Computed values

Crystal; Case; Theory; Remark; Vertical level above valence band of Ge (charge +1 to +2) [eV]; Mass-weighted displacement ΔQ between the charge states (+2/+1) [amu^½ Å]
V_O near the HfO2/Ge(001) interface; 1.2 Å into the amorphous HfO2 from interface 1, the upper (001) face of Ge against HfO2, at a site bonded to 1 Ge + 1 Hf; HSE06 hybrid DFT; "one site in one model; one charge is only metastable; includes a wider rearrangement of the stack; the defect moves or rebonds away from this site; not converged with the cell's size; a lower structure may be missing; this method missed its lab check; includes rebonding"; 0.31; 30.8